DFT (PBEsol) run on CrPdP (space group P-62m) finished: maximum local magnetic moment = 2.80 μB, net magnetization = 0.86 T, Fermi-level spin polarization magnitude = 51 %, ferromagnetic stabilization energy relative to the lowest competing magnetic order = 50 meV per magnetic atom
r2SCAN meta-GGA run on Zr₈C₃N₂ (space group C2/m) finished: volume = 15.7 Å³ per atom
r2SCAN meta-GGA run on MgBe₂N₂ (space group P6₃/mmc), (101̄0) facet finished: surface energy = 1.42 J/m2
r2SCAN meta-GGA run on HgAlSiO4(OH) (space group Pnma) finished: formation energy = -2.17 eV atom⁻¹
r2SCAN meta-GGA run on MgNi₂Ge (space group Pnma), (001) facet, NM calculation finished: WF = 4.21 eV
r2SCAN+rVV10 run on YCrB4 (space group Pbam) finished: shear elastic modulus = 215 GPa, tensile modulus = 478 GPa
HSE06 hybrid DFT run on TlReO4 (space group I41/a) finished: calculated E_gap = 4.06 eV
r2SCAN meta-GGA run on Pt₃Ga₂GeSi₃ (space group Pmmn) finished: volume = 16.7 Å³ per atom
r2SCAN+rVV10 run on Zr₆AuBi₂ (space group P6̄2m) finished: volume = 22.9 Å³ per atom
r2SCAN meta-GGA run on BaB₆C₁₅N₃ (space group R32) finished: shear elastic modulus = 62 GPa, tensile modulus = 150 GPa
r2SCAN meta-GGA run on ScCoPtGa (space group F4̄3m) finished: maximum local magnetic moment = 1.59 μB, net magnetization = 0.00 T, Fermi-level spin polarization magnitude = 0.00 %, ferromagnetic stabilization energy relative to the lowest competing magnetic order = -38 meV per magnetic atom
r2SCAN+rVV10 run on CsAl₇Sb₄As₂Te₂ (space group I4̄m2) finished: formation energy = -0.48 eV atom⁻¹
r2SCAN meta-GGA run on CsSr3Mg7Al9N16 (space group P1), (130) surface (remark: may be polar) finished: surface energy = 1.39 J/m2
r2SCAN+rVV10 run on Zr₁₅Zn₂AlSb₂ (space group R3̄m) finished: K0 = 105 GPa
r2SCAN meta-GGA run on ScAl₂Si₂ (space group P3̄m1) finished: net magnetization = 0.00 Bohr magnetons per atom
r2SCAN meta-GGA run on Mn2Ni4GaSn (space group P4/mmm) finished: formation energy = -0.31 eV atom⁻¹
QSGW with the vertex run on rutile tin(IV) oxide finished: QP energy gap at the vertex-corrected QSGW level = 4.18 eV, minimum vertical gap Eg,dir at the vertex-corrected QSGW level = 4.18 eV [measured: band gap 3.7 eV (n-type), band gap 3.6 eV (bulk)]
r2SCAN+rVV10 run on CsK3Sn2Cl8 (space group P1) finished: K0 = 15 GPa
r2SCAN meta-GGA run on CsPd2As2 (space group Cmcm), (001) surface finished: surface energy = 0.30 J/m2
DD-r2SCANH run on (SF₆)(F₂) (space group C2/c) finished: calculated E_gap = 12.14 eV
r2SCAN meta-GGA run on Li₃Nb₂WO₆ (space group P1̄) finished: volume = 9.4 Å³ per atom
r2SCAN meta-GGA run on Mn₅Rh₄Au₄Sn (space group Cmmm) finished: K0 = 155 GPa
r2SCAN meta-GGA run on YAl₂₆B₅₄ (space group P6/mmm) finished: volume = 8.6 Å³ per atom
r2SCAN meta-GGA run on BaMn₃O₄ (space group Cccm) finished: net magnetization = 0.00 Bohr magnetons per atom